Ir(111) surface with a 1/4 ML (2×2) oxygen overlayer in fcc hollow sites, surface Ir atom (bonded to 9 Ir, and to Si of the adsorbate; 1.2 Å below the adsorbate-free surface's top heavy atom) beside reacted Si2Cl6 (split into Cl2Si (on Ir and O), Cl3OSi (with O from the slab, on Ir) and Cl (on Ir)), areal coverage of 0.98 per square nanometer / r2SCAN+rVV10 (remark: other products may be lower) / shortest Ir–Ir bond length 2.69 Å / longest Ir-Ir bond distance 2.75 Å / bond length between surface Ir and adsorbate Si 2.30 Å